Calculated properties

DFT-r2SCAN run on In4C (P-1) finished: formation energy from the elements = 0.01 eV per atom
DFT-r2SCAN run on Mn2IrPd2 (#65) finished: formation energy from the elements = -0.29 eV per atom
r2SCAN+rVV10 run on Sn2RuSe6 (#12) finished: formation energy from the elements = -0.43 eV per atom
DFT-r2SCAN run on Sc2GaVN2 (P63/mmc) finished: net magnetization = 0.00 μB/atom
r2SCAN+U run on Y2Ni2O5 (#12) finished: net magnetization = 0.00 μB/atom
DFT-r2SCAN run on TaReIr (#141) finished: D_calc = 20.01 g cm⁻³, energy above the convex hull of competing phases = 182 meV atom⁻¹, cohesive energy per atom = 7.93 eV per atom, density of states at the Fermi energy = 0.74 per eV per atom
r2SCAN+rVV10 run on NiBBi (#2) finished: average volume per atom = 16.6 Å3/atom
DFT-r2SCAN run on CoTe2 (P-3m1) finished: bulk elastic modulus = 45 GPa
DFT-r2SCAN run on AcZr5Ga3 (#191) finished: net magnetization = 0.00 μB/atom
DFT-r2SCAN run on Cu3CrTe2S2 (#35) finished: shear modulus = 19 GPa, Young's modulus (Y) = 49 GPa
DFT-r2SCAN run on Co6Ga (#148) finished: average volume per atom = 11.2 Å3/atom
DFT-r2SCAN run on LaIn3O6 (#206) finished: average volume per atom = 14.4 Å3/atom
DFT-r2SCAN run on CuGa2Si2N5 (P-6m2) finished: D_calc = 4.93 g cm⁻³, energy above the convex hull of competing phases = 337 meV atom⁻¹, cohesive energy per atom = 4.81 eV per atom
r2SCAN+rVV10 run on MnRh3Sb4 (Pm) finished: average volume per atom = 19.3 Å3/atom
r2SCAN+rVV10 run on GeTeSe4 (P21/c) finished: formation energy from the elements = -0.09 eV per atom
DFT-r2SCAN run on VWN3 (#29) finished: average volume per atom = 9.6 Å3/atom
DFT-r2SCAN run on In2TaO5 (#7) finished: net magnetization = 0.00 μB/atom
DFT-r2SCAN run on LiAgFeNbO5 (C2) finished: formation energy from the elements = -1.99 eV per atom
r2SCAN+D4 run on As2PoSe2 (R-3m) finished: formation energy from the elements = -0.02 eV per atom
RPBE against the same mixture relaxed again run on CuNiF7 (#2), compare: mixture finished: RPBE energy relative to the mixture of competing phases = -18 meV atom⁻¹
r2SCAN+rVV10 run on Cd2PF (#141), (100) face finished: work function = 4.34 eV
DFT-r2SCAN run on V4CrRh (#131) finished: largest site-resolved magnetic moment = 1.67 μB, saturation magnetic polarisation Js = 0.08 T, spin polarization ratio at the Fermi energy (absolute value) = 19 %, energetic preference for ferromagnetism over the lowest-lying alternative ordering = 9 meV per magnetic atom
DFT-HSE06 run on NaFeCr4S8 (F-43m) finished: computed energy gap = 1.58 eV
r2SCANh run on sodium gallium hydride (NaGaH4) (#141) finished: average E_des (full H2 desorption) = 0.33 eV per molecule, relative mass loss Δm/m0 on full H2 removal = 4.17 %
DFT-r2SCAN run on fcc terbium trihydride finished: D_calc = 7.77 g cm⁻³, energy above the convex hull of competing phases = 78 meV atom⁻¹, density of states at the Fermi energy = 0.06 per eV per atom [observed: TbH3 (hexagonal, P-3c1): density = 6.81 g/cm³]
r2SCAN+rVV10 run on Th5AuSiAs3 (#44) finished: average volume per atom = 27.3 Å3/atom
r2SCAN+rVV10 run on ordered Hg0.5Cd0.5O (#14) finished: net magnetization = 0.00 μB/atom
DFT-r2SCAN run on Pt7Al3O6 (#164) finished: average volume per atom = 11.6 Å3/atom
DFT-r2SCAN run on SrYO(BO3) (#38) finished: average volume per atom = 13.6 Å3/atom
r2SCAN+rVV10 run on NiHfSe4 (#2) finished: average volume per atom = 21.6 Å3/atom
r2SCAN+rVV10 run on V2MoS6 (#156) finished: D_calc = 4.06 g cm⁻³, energy above the convex hull of competing phases = 9 meV atom⁻¹, cohesive energy per atom = 4.85 eV per atom, density of states at the Fermi energy = 0.12 per eV per atom
r2SCAN+rVV10 run on Li2MgAs2 (#8) finished: D_calc = 3.46 g cm⁻³, energy above the convex hull of competing phases = 83 meV atom⁻¹, cohesive energy per atom = 2.91 eV per atom, density of states at the Fermi energy = 0.11 per eV per atom